First-principles data

## intermetallic YAu₆Zn₆ (#71)
r2SCAN results
calculated energy band gap: 0.00 eV

## intermetallic Ca₂MgSn₂ (#127)
r2SCAN results
shear modulus μ: 29.7 GPa
Young modulus: 72.4 GPa
Poisson coefficient: 0.22
density ρ: 3.97 g/cm^3
bulk modulus: 42.8 GPa
universal anisotropy factor A_U: 0.23

## Ba₂NO₃Ta (#63)
r2SCAN results
shear modulus μ: 59.4 GPa
Young modulus: 153 GPa
Poisson coefficient: 0.28
density ρ: 7.54 g/cm^3
bulk modulus: 117 GPa
universal anisotropy factor A_U: 0.59

## intermetallic Sr₂RuIrIn₄ (#38)
r2SCAN results
calculated band gap including spin-orbit coupling: 0.00 eV

## gold gallium silicide AuGaSi (#12)
r2SCAN results
lightness in the CIE L*a*b* color space: 81
CIELAB red-green coordinate a*: 1
b* value: 4
CIELAB chroma: 4

## C9H15NO4 (P-1)
r2SCAN+rVV10 results
number of electrons in occupied 2p states per N atom: 3.0
centroid of the occupied N 2p PDOS (E_VBM = 0): -7.17 eV

## Ca2MgRh2Sn3 (Cm)
r2SCAN results
avg. Bader vol. (Ca): 14.4 Å³
avg. Bader vol. (Mg): 8.1 Å³
avg. Bader vol. (Rh): 27.5 Å³
avg. Bader vol. (Sn): 28.3 Å³

## AgHgO₈S₂ (#12)
r2SCAN results
average electron effective mass: 6.30 m_0

## CHf₃NP (#164)
r2SCAN results
real part ε_1 of the complex permittivity for 633 nm light: -8.8
imaginary part of the dielectric function at 633 nm: 14

## intermetallic SrMgAu₂In (#119)
r2SCAN results
lightness in the CIE L*a*b* color space: 87
CIELAB red-green coordinate a*: 4
b* value: 13
CIELAB chroma: 14

## intermetallic Na₂PdPb (#12)
r2SCAN results
calculated energy band gap: 0.00 eV

## BaCa2Pt2 (Cmc21)
r2SCAN results
total DOS at the Fermi energy calculated with SOC: 0.31 per eV per atom

## intermetallic Y₁₂MgNi₆ (#204)
r2SCAN results
saturation magnetisation μ_0M_s: 0.044 T
electron spin polarisation at ε_F: -2 %

## intermetallic Ba₂Rh₂Ga (#166)
r2SCAN+rVV10 results
ρ × λ (worst axis): 91.1 ×10⁻¹⁶ Ω m²
spin polarisation of the current: 14 %

## Rh5In4Sn (P4/mmm)
r2SCAN results
C11: 250 GPa
C12: 109 GPa
C13: 150 GPa
C33: 201 GPa
C44: 71.0 GPa
C66: 65.3 GPa

## Sc6Mg2O (Fm-3m)
r2SCAN results
C11: 100 GPa
C12: 47.9 GPa
C44: 61.8 GPa